Simulation summary

Calculations on W-site-doped 2H-WS₂ (P63/mmc) with an atomic ratio Ta/(W + Ta) of 2% (3.7×10²⁰ cm⁻³) (charge-neutral periodic doped supercell of the layered bulk, at the pristine r2SCAN+rVV10 lattice parameters) with r2SCAN on r2SCAN+rVV10 geometries (remark: the same calculation in HSE06 missed its lab check) yield a spin-orbit-induced change in the Drude effective mass of the dopant-free host with the same number of holes in rigid bands of 0.0 %.

Calculations on the aqueous cleavage of the Si-O bond of Si(OH)2F-OSi(OH)3 (a cluster model of SiO2) by water (helped by NH4⁺) (3 further explicit waters, etchant at 1 mol/L, associative path) with PBE0-D3(BJ)/SMD//B3LYP-D4 (remark: this method missed its lab check; the change with temperature is unreliable) yield a common logarithm of the transition-state theory (TST) rate per bond per second in 1 molar etchant at 80 °C of 2.6.

With RPBE on r2SCAN geometries, we obtain for Ni impurity in zirconium(III) nitride [Fm3̄m] (chemical-potential range limited by precipitation of the pure elements or by vacancies forming spontaneously, without other compounds as competing phases) (remark: the same calculation in r2SCAN missed its lab check) an activation energy for Zr-vacancy-mediated diffusion at equilibrium under Zr-rich conditions, referenced to the most stable site of 5.95 eV, an equilibrium E_a for N-vacancy-assisted diffusion from the ground-state site, Zr-rich of 2.75 eV, an equilibrium E_a for Zr-vacancy-assisted diffusion from the ground-state site, N-rich of 2.41 eV and an activation energy for N-vacancy-mediated diffusion at equilibrium under N-rich conditions, referenced to the most stable site of 7.09 eV.

With PBE0-D3(BJ)//ωB97X-D3(BJ), we obtain for the gas-phase dissociation WCp(NO) → W(NO) + Cp (remark: not checked against measurements; a ground state's spin is unsure) an energy required to break the bond at T = 0 K of 4.17 eV.

Calculations on a bilayer of MoSSe (Se-Mo-S from the bottom) on MoSSe (S-Mo-Se from the bottom) in AbA BaB stacking (sites lettered from the bottom, anions in capitals) with rev-vdW-DF2 (remark: not checked against measurements; sensitive to the choice of valence shells) yield a van der Waals gap (distance between facing atomic planes) of 3.189 Å.

With r2SCAN+rVV10, we obtain for Mo(NMe2)4 adsorbed on α-cristobalite SiO2(101) with 4.9 single silanols per nm² (coverage 0.61 per nm², intact) a minimum H-bond length, surface O-H···N (H···acceptor distance) of 1.62 Å, a largest Mo-N bond length change, adsorbed minus free molecule of 0.052 Å and a largest C-N bond length change, adsorbed minus free molecule of 0.017 Å.

Calculations on the reaction SiH4* → SiH3* + H* on Si-terminated MnP-type RhSi(011) (axes b < a < c) with optB88-vdW//rev-vdW-DF2 (remark: not checked against measurements) yield a ΔE_rxn (species adsorbed separately) of -0.97 eV.

Calculations on the gas-phase dissociative ionization e⁻ + CuCl(SMe2) → CuCl + Me2S⁺ + 2 e⁻ with CCSD(T)//ωB97X-D3(BJ) (remark: not checked against measurements) yield a thermochemical reaction threshold ΔE(0 K) of 10.58 eV.

Calculations on a Zn atom (neighbours O at 1.97, 2.02, 2.03, 2.22 and 2.35 Å; H at 1.88 Å; nearest metal Zn at 2.99 Å; 1.88 Å from the defect) at interstitial H (charge 0; as H on metal; nearest metals Zn at 1.8 Å, Zn at 1.9 Å, Zn at 2.9 Å, Zn at 2.9 Å and Ga at 3.2 Å) in amorphous In-Ga-Zn oxide (In:Ga:Zn = 1:1:4) with HSE06 on r2SCAN geometries (remark: a learned potential made the glass; this form is never the stable one in HSE06) yield a s-projected atomic spin population (PAW sphere) of -0.009 electrons, a p contribution to the atom's net spin in its projector augmented-wave (PAW) sphere of -0.003 electrons and an atomic d spin population ρ_d within the PAW radius of 0.038 electrons.

With r2SCAN with semicore states, we obtain for an O atom (bonded to 1 In and 2 Ga at 1.86 to 2.17 Å) in low-density non-crystalline InGaZnO₄ (mass density 5.24 g/cm³) (non-defective cell, melt-quench realization 6) (remark: such values missed their lab check; a learned potential made the glass) a NQCC C_Q for ¹⁷O of 4.67 MHz.

With r2SCAN+rVV10//rev-vdW-DF2, we obtain for the reaction MoBr2* → MoBr* + Br* on Mo(111) (remark: this method puts whole depositions too far uphill) a ΔE_rxn (species adsorbed separately) of -0.19 eV.

Calculations on Ca-substituted perovskite SrZrO₃ (6 Ca on Sr sites per 8 formula units) (one stress-free SQS supercell, P21/m symmetry, a_pc ≤ b_pc ≤ c_pc) with DFT-LDA (remark: not checked against measurements) yield a unit-cell edge length a of 3.973 Å, a unit-cell dimension b of 3.981 Å, a c-axis lattice constant of 3.991 Å, a V_f.u. of 63.11 Å^3, a mean octahedron–anion–octahedron bond angle of 146.3 deg and a largest deviation of α, β or γ from 90° of 1.7 deg.

With r²SCAN, we obtain for the vanadium–vacancy pair moving on the Ti sublattice in C54 titanium disilicide (path: the lowest for long-range travel along one line) (remark: a rival form or path lies close; not checked against measurements) a migration volume ΔV_m = ∂E_m/∂P of 11.9 Å^3, a strain derivative of the migration barrier for biaxial strain in the (001) plane (tensile positive) of -185 meV/% and a change in migration barrier per unit tensile strain, uniaxial stress along [100] of -84 meV/%.

With HSE, we obtain for a near-interface As_Si defect on a Si DB site (three N neighbors) in the SiO₂/Si₃N₄ stack (at a depth of 2.0 Å in amorphous Si₃N₄ from interface 1) (remark: one site in one model; this method missed its lab check) an isotropic Si-29 hyperfine coupling constant of the atom with the largest spin density, charge state -1 of -944.9 MHz.

Calculations on a free pair of neutral aluminum and arsenic atoms (lowest unrestricted SCF solution located) with scalar-relativistic LDA (remark: unlike r2SCAN's) yield a number of excess majority-spin electrons at a distance of 0.3 Å of 0.00, a number of excess majority-spin electrons at a distance of 0.35 Å of 0.00 and a number of excess majority-spin electrons at a distance of 2 Å of 0.00.

Calculations on single Re atom on suspended single-layer 1H-TaS₂ with one V_S in the top face with RPBE on rev-vdW-DF2 geometries (remark: the same calculation in r2SCAN+rVV10 missed its lab check; a second code binds it more weakly) yield a binding energy at the most stable site, relative to the free atom (positive = bound) of 4.53 eV and a relative energy of the permeation transition state (reference: isolated atom) of -2.35 eV.

With harmonic transition-state theory on rev-vdW-DF2, we obtain for the reaction Al(CH3CH(CH2)CH3)(N(CH3)2)* → Al(N(CH3)2)* + CH3CH(CH2)CH3* on Al-terminated Al3Ti(110) (remark: this method missed its lab check on barriers) a log10 of the forward rate constant in s⁻¹ at 200 °C of 3.3, a log10 of the forward rate constant in s⁻¹ at 300 °C of 4.9 and a log10 of the forward rate constant in s⁻¹ at 400 °C of 6.0.

With GGA-PBEsol, we obtain for BaTl₂ [P6₃/mmc] (DFT-r2SCAN optimised crystal structure) a Fermi velocity averaged over the Fermi surface of 5.90 ×10⁵ m/s.

Calculations on a Si dangling bond (backed by three C) near the interface of Al2O3 on 4H-SiC(0001) (0.8 Å into the 4H-SiC from interface 1, the Si face, (0001), of 4H-SiC against Al2O3, total charge 0, reaction: Si• + HF → Si-F + H) with RPBE (remark: one path at one site in one model; not checked against measurements) yield a reaction energy of 0.06 eV.

With r2SCAN+rVV10, we obtain for the reaction HCl(g) → Cl(surface) + 1/2 H2(g) on bare Al(110) following chlorine adsorption, 4.4 × 10¹⁴ cm⁻² Cl added (0.90 nm² supercell) (remark: this method missed its lab check) a mean differential reaction energy over the range from zero to this coverage of -1.55 eV.

Calculations on CaAu₂Ge₂ [I4/mmm] (DFT-r2SCAN optimised crystal structure) with HSE06 + Boltzmann transport with a constant mean free path (remark: not checked against measurements) yield a [ρ(B) − ρ(0)]/ρ(0) (orbital, B ⊥ J, mean of three axes, Bλ = 100 T nm) of 0.83 %, a [ρ(B) − ρ(0)]/ρ(0) (orbital, B ⊥ J, mean of three axes, Bλ = 1000 T nm) of 24 %, a longitudinal orbital magnetoresistance Δρ/ρ at Bℓ = 100 T nm, averaged over three axes of 0.25 % and a longitudinal orbital magnetoresistance Δρ/ρ at Bℓ = 1000 T nm, averaged over three axes of 8.3 %.

Calculations on the gas-phase dissociation BH3(py)⁺ → BH2(py)⁺ + H (py: pyridine) with ωB97M-V//ωB97X-D3(BJ) (remark: not checked against measurements) yield a dissociation energy (T = 0 K) of 0.57 eV.

With ωB97M-V//ωB97X-D3(BJ), we obtain for the WCl₃⁻ + Br dissociation channel of isolated WCl₃Br⁻ (remark: not checked against measurements) a dissociation energy (T = 0 K) of 3.60 eV.

Calculations on BaAg₅ [P6/mmm] (single-crystalline, (101̄0) top surface, in-plane current with I ⟂ [0001], specularity parameter p = 0 at all surfaces) with r2SCAN + a Boltzmann size-effect model (remark: not checked against measurements; its bulk resistivity comes from a calculation that missed its lab check) yield a 295 K resistivity of a square nanowire, 5 nm × 5 nm cross-section of 77.4 μΩ·cm, a 295 K resistivity of a square nanowire, 10 nm × 10 nm cross-section of 58.3 μΩ·cm and a 295 K resistivity of a square nanowire, 20 nm × 20 nm cross-section of 47.9 μΩ·cm.

Calculations on a 5-layer stack of WS2 in AbA BaB CbC BcB CbC stacking (sites lettered from the bottom, anions in capitals) with rev-vdW-DF2 with spin-orbit coupling (remark: not checked against measurements) yield a theoretical energy gap of 0.98 eV.

Calculations on a Ga atom (bonded to 4 O; 3.29 Å from the defect) at an O vacancy holding one H (charge -1; as H on metal; the missing O was bonded to 1 Ga and 2 Zn; nearest metals Zn at 1.6 Å, Zn at 1.9 Å, Ga at 2.0 Å, Zn at 2.9 Å and Ga at 3.3 Å) in amorphous In-Ga-Zn-O (In:Ga:Zn = 1:1:2) with LAK on r2SCAN geometries (remark: such values missed their lab check; a learned potential made the glass; it may ionize in a larger cell; metals trap two of the electrons, and in HSE06 such forms are almost never as stable as charge +1) yield a gallium-71 quadrupolar coupling C_Q of 12.8 MHz.

With transition-state theory on optB88-vdW//r2SCAN+rVV10, we obtain for Mo(C6H6)2 adsorbed on clean (0001) facet of Co (surface cell area 0.84 nm²) (remark: not checked against measurements; a structure isn't fully relaxed; crowded by its periodic images; the adsorbed molecule has a nearly broken bond) an activation energy for molecular desorption from the Arrhenius equation at 250 °C of 2.08 eV, a base-10 logarithm of the rate constant for desorption of the intact molecule in s⁻¹ at 150 °C of -7.9, a base-10 logarithm of the rate constant for desorption of the intact molecule in s⁻¹ at 250 °C of -3.2, a base-10 logarithm of the rate constant for desorption of the intact molecule in s⁻¹ at 350 °C of 0.0 and a base-10 logarithm of the rate constant for desorption of the intact molecule in s⁻¹ at 450 °C of 2.3.

With PBE0-D3(BJ)//ωB97X-D3(BJ), we obtain for gaseous Mo(NtBu)Br2 (name: dibromo(tert-butylimido)molybdenum) (remark: the singlet is spin-contaminated, so the true gap is probably about twice this) a relative electronic energy of the singlet (triplet = 0) of 0.30 eV.

Calculations on the inner-sphere complexation of [Ni(H₂O)₆]²⁺ with I⁻ in water to give [NiI(H₂O)₅]⁺ and H₂O with ωB97M-V/C-PCM//B3LYP-D4 with no outer waters (remark: the same calculation in ωB97M-V/SMD missed its lab check) yield a log10 of the stability constant at 25 °C of 4.0.

With r2SCAN+rVV10, we obtain for the reaction SiHCl3(g) → SiHCl2* + Cl* (dissociative adsorption) at the two atoms of one dimer (bare Si and bare Si) on H-passivated Si(001)-2×1, except at the reaction site, with a single As atom in the closest non-bonded top-layer site of the same type (bare As (no H), cell area 2.36 nm²) (remark: not checked against measurements) an adsorption energy before reaction (negative if bound) of -0.38 eV and an E(product) − E(separated reactants) of -2.44 eV.

With r2SCAN+rVV10, we obtain for GaN(0001) with every outermost Ga singly capped (OH:H₂O = 3:1), after adsorptive uptake of 1.9 HCl nm⁻² (1.05 nm² supercell) (remark: a rebuilt layer, which a real surface needn't reach; from a provisional projection; the polar slab has an unscreened field; the starting surface has a lower form) an avg. ICOHP (Ga–N back bonds, intact), before modification, surface Ga binding 1 added Cl of -5.61 eV and a mean ICOHP per intact Ga–N back bond in the modified surface, surface Ga carrying 1 added Cl of -5.65 eV.

With r2SCAN+rVV10, we obtain for non-polar orthorhombic (Pbcn) Hf0.5Zr0.5O2 with Si on 3.12% of the cation sites (stress-free, one quasi-random Zr16Hf15SiO64 cell) an effective coordination number of oxygen of 2.8 and a mean bond length at O sites of 2.072 Å.